Task: estimate the r2SCAN+U result for the (100) surface of Mn5O8 (space group C2/m) (ending in Mn over 4 O).
Answer: surface energy 0.87 J/m²

Q: What does r2SCAN meta-GGA give for the (0001) surface of Hf2S (space group P-3m1) (ending in half a plane of S over Hf)?
A: The surface energy is 1.43 J/m².

Q: What does r2SCAN+U give for the Co3 Cr4 O24 P6 (010) surface (space group P-1) (outermost layer CrO3, subsurface P)?
A: The surface energy is 1.00 J/m².

Q: What does r2SCAN+rVV10 give for the (100) surface of MgCd4Te5 (space group I-4m2) (ending in MgCd4Te5 over MgCd4Te5)?
A: The surface energy is 0.39 J/m².

Q: What does r2SCAN meta-GGA give for the (0001) surface of SrMg2P2 (space group P-3m1) (ending in Mg over P)?
A: The surface energy is 0.78 J/m².

Task: estimate the r2SCAN meta-GGA result for the low-temperature LaIr2Si2 (101) surface (outermost layer Si, subsurface Ir).
Answer: surface energy 1.71 J/m²

Q: What does r2SCAN meta-GGA give for the B1 C1 Cl2 N1 Sr3 (201) surface (space group Pnma) (outermost layer SrCl (out of Sr2CCl), subsurface N, SrB, SrC (out of Sr2CCl) and CCl)?
A: The surface energy is 0.63 J/m².

Q: What does r2SCAN meta-GGA give for the Bi1 Ga1 O6 Te1 (0001) surface (space group P312) (outermost layer half a layer of Bi, subsurface 3 O)?
A: The surface energy is 0.77 J/m².

Task: estimate the r2SCAN meta-GGA result for the (211) surface of Mg2ZnN2 (space group I4/mmm) (ending in Mg over N).
Answer: surface energy 1.00 J/m²

Task: estimate the r2SCAN meta-GGA result for the Nb2 Pt1 Ru1 Sn2 (110) surface (space group I-42d) (outermost layer Nb2 Pt1 Ru1 Sn2, subsurface Nb2 Pt1 Ru1 Sn2).
Answer: surface energy 2.06 J/m²

Q: What does r2SCAN meta-GGA give for the Hf1 Nb1 O4 (100) surface (space group I41md) (outermost layer O, subsurface HfNbO2)?
A: The surface energy is 0.91 J/m².

Q: What does r2SCAN+U give for the Ba2 O10 W3 (001) surface (space group C2/m) (outermost layer half a layer of O, subsurface WO2)?
A: The surface energy is 0.74 J/m².

Q: What does r2SCAN meta-GGA give for the F1 Li1 O4 S1 Zn1 (001) surface (space group Pnma) (outermost layer 2 O, subsurface Zn)?
A: The surface energy is 0.38 J/m².

Q: What does r2SCAN meta-GGA give for the (100) surface of VMo2S4 (space group C2/m) (ending in half a plane of V over S)?
A: The surface energy is 0.93 J/m².

Q: What does r2SCAN meta-GGA give for the P1 Sc6 Se2 Te3 (10-1) surface (space group C2/m) (outermost layer Sc, subsurface 2 Sc)?
A: The surface energy is 0.55 J/m².

Task: estimate the r2SCAN meta-GGA result for the (001) surface of Hf4NbC4 (space group I4/m) (ending in Hf4NbC4 over Hf4NbC4).
Answer: surface energy 1.87 J/m²

Q: What does r2SCAN meta-GGA give for the Gd1 K1 O3 Pd1 (001) surface (space group C2/m) (outermost layer K, subsurface O)?
A: The surface energy is 0.45 J/m².

Q: What does r2SCAN+U give for the Cr1 Cs2 F6 Na1 (11-20) surface (space group R-3m) (outermost layer 2 F, subsurface Cs2NaCrF2)?
A: The surface energy is 0.39 J/m².

Task: estimate the r2SCAN meta-GGA result for the (101) surface of YCrO4 (space group I41/amd) (ending in Y over 2 O).
Answer: surface energy 1.02 J/m²

Q: What does r2SCAN meta-GGA give for the Sb1 Ta1 Zr1 (101) surface (space group I4/mmm) (outermost layer half a layer of Ta, subsurface Sb)?
A: The surface energy is 1.85 J/m².

Task: estimate the r2SCAN+rVV10 result for the Te3 Tl2 (10-1) surface (space group C2/c) (outermost layer Te, subsurface Tl).
Answer: surface energy 0.30 J/m²

Task: estimate the r2SCAN meta-GGA result for the Cu3 Mn1 S4 (101) surface (space group I-42m) (outermost layer half a layer of Cu, subsurface S, Cu, S and Mn).
Answer: surface energy 0.58 J/m²

Q: What does r2SCAN+rVV10 give for the (010) surface of patrónite (VS4) (outermost layer S, subsurface 2 S)?
A: The surface energy is 0.16 J/m².

Task: estimate the r2SCAN+U+rVV10 result for the Cl7 Cs1 Ti2 (100) surface (space group P21/m) (outermost layer Cs, subsurface Cl).
Answer: surface energy 0.17 J/m²